Calculated properties

At the r²SCAN level, a HfCuSi2(1 1 1) slab (space group P4/nmm) shows a surface energy γ of 1.6 J/m².
At the r²SCAN level, the (210) surface of Cs2NaGdCl6 (space group Fm-3m) shows a surface energy γ of 0.2 J/m².
According to r²SCAN+rVV10, an Au3Al(NO2)4(NO3)16(1 1 0) slab (space group P-1) has a surface energy γ of 0.2 J/m².
According to r²SCAN, a VCuAl2(1 0 0) slab (space group P4/mmm) has a surface energy γ of 1.9 J/m².